Ba2Pd6SiAs [R-3m], (10-10) surface, 7.7 Å film | DFT (PBEsol) | electron affinity 3.66 eV
rock salt LuS [Fm-3m, no. 225], chlorine dopant on a sulfur site, 6.25% Cl substitution | DFT (PBEsol) | a-axis lattice constant 5.312 Å | average of the 6 shortest interatomic distances from the doping site 2.786 Å | lattice volume change on a per-atom basis 0.338 %
Co<sub>2</sub>Rb<sub>2</sub>RhS<sub>4</sub> [Fmmm, no. 69] | r2SCAN+rVV10 | CBM effective mass 0.90 mₑ
Ag<sub>2</sub>CaF<sub>8</sub>Ge [Cmmm, no. 65] | r2SCAN meta-GGA | volume 15.6 Å³/atom
Al<sub>6</sub>CuRu<sub>7</sub> [P4/mmm, no. 123], germanium dopant on an aluminum site (site 2 of 3), 8.33% Ge substitution | BEEF-vdW | near-Fermi-level density of states (DOS, window half-width ≈ 0.4 eV) 0.859 states/eV per atom
Ga<sub>4</sub>Pt<sub>3</sub>RuY<sub>2</sub> [P-4m2, no. 115], neutral ruthenium vacancy, vs. pure elements, 40 atoms/cell | HSE06 hybrid DFT (remark: doubtful: it includes the strain energy of another functional's geometry) | formation energy E<sub>f</sub> 0.54 eV
ordered MgSe<sub>0.5</sub>Te<sub>0.5</sub> [R-3m, no. 166], neutral magnesium self-interstitial, 52-atom host supercell | mBEEF (remark: doubtful: the moment doesn't fit the electron count, so bands are partly filled on this k-mesh) | cell spin magnetic moment 0.998 Bohr magnetons | maximum local spin moment 0.028 Bohr magnetons
gamma′-Ni3Al [Pm-3m], (311) surface, 5.3 Å film | HSEsol | calculated bandgap 0.00 eV [expt.: bulk Ni3Al (Cu3Au type, Pm-3m): band gap = 0 eV (a metal, no gap)]
Rh<sub>3</sub>Ru [P4/mmm, no. 123] | SevenNet-0 (machine-learned potential) (remark: without LO-TO splitting) | highest Γ-point phonon frequency 171 cm⁻¹
Cd<sub>2</sub>HgS<sub>6</sub>Zn<sub>3</sub> [Pm, no. 6], chlorine dopant on a sulfur site (site 4 of 6), 8.33% Cl substitution | r2SCAN meta-GGA | a-axis lattice constant 6.889 Å | lattice parameter b 3.977 Å | lattice constant c 10.03 Å | average of the 4 shortest interatomic distances from the doping site 2.688 Å | lattice volume change on a per-atom basis 2.081 %
MoNi7 [P-6m2], neutral Ni vacancy (site 1 of 3), 24-atom cell | DFT (PBEsol) | near-Fermi-level density of states (DOS, window half-width ≈ 0.4 eV) 1.381 states/eV per atom
AlCo<sub>2</sub>Ru, (110) surface slab, ~8 Å thick | HSE06 hybrid DFT (remark: doubtful) | E<sub>vac</sub> − E<sub>F</sub> 4.88 eV
LaLuO<sub>2</sub>(11-20) surface [R-3m, no. 166], 10.1-Å-thick slab | WC (remark: doubtful: it includes the strain energy of another functional's geometry) | surface formation energy 1.69 J/m²
Co<sub>3</sub>Pt [I4/mmm, no. 139], neutral cobalt vacancy (site 3 of 3), 32-atom host supercell | HSE06 hybrid DFT (remark: doubtful: the cells may be in different spin or electronic states, so their differences needn't come from the stated change) | near-Fermi-level density of states (DOS, window half-width ≈ 0.4 eV) 0.274 states/eV per atom | spin polarisation of the electronic states near the Fermi level -30.70 % | cell spin magnetic moment 50.14 Bohr magnetons | maximum local spin moment 2.293 Bohr magnetons
B<sub>2</sub>CoO<sub>6</sub>Tl [R-3, no. 148], neutral oxygen vacancy, 30-atom host supercell | DSH (remark: doubtful) | calculated maximum gap around the Fermi energy 2.632 eV
As<sub>2</sub>CsO<sub>8</sub>Ta [C2/m, no. 12] | DFT (PBEsol) (remark: doubtful: two programs disagree under PBEsol) | CBM effective mass 0.97 mₑ